Computed values

* gas-phase WH(O)F3···AlH3 adduct formed prior to ligand exchange to WH2(O)F2 and AlH2F, 2S+1 = 1: ωB97X-D3(BJ) Al–F separation for the bond created by the reaction 3.47 Å, aluminum-fluorine bond order from Mayer analysis for the bond that the reaction forms 0.00
* gaseous PbF4, name: lead tetrafluoride: binary-encounter-Bethe (BEB) theory on G0W0 levels//ωB97X-D3(BJ) (remark: not checked against measurements; too low, as an outer core shell is left out) total electron impact ionisation cross-section at 20 eV 1.14 Å², total electron impact ionisation cross-section at 30 eV 3.58 Å², total electron impact ionisation cross-section at 50 eV 6.18 Å², total electron impact ionisation cross-section at 70 eV 7.28 Å², total electron impact ionisation cross-section at 100 eV 7.76 Å², total electron impact ionisation cross-section at 200 eV 7.07 Å²
* amorphous GaZnO_x (Ga/Zn = 1/1), O atom (bonded to 4 Zn; 2.92 Å from the defect) at interstitial H (charge -1; as a hydroxyl; nearest metals Zn at 2.3 Å, Zn at 2.4 Å, Ga at 2.6 Å, Zn at 2.9 Å and Ga at 2.9 Å): HSE06 on r2SCAN geometries (remark: such values missed their lab check; a learned potential made the glass; metals trap two of the electrons; includes a lasting rearrangement of the glass) ¹⁷O quadrupolar coupling constant C_Q -1.62 MHz
* uncovered (100) face of Si0.5Ge0.5, reconstructed into asymmetric dimers with primitive (2×2) periodicity, C atom (bonded to 3 H and N; one of 2 alike) of intact adsorbed SiMe3(NMe2), surface coverage 0.82 nm⁻²: r2SCAN on r2SCAN+rVV10 geometries (remark: one random arrangement of the alloy) ground-state q_Bader(C) 0.22 e, net Bader charge of the core-ionized carbon atom, core-hole charge included -0.84 e, adsorbate's uptake of Bader electrons in response to core ionisation (overstates the charge transfer) 0.21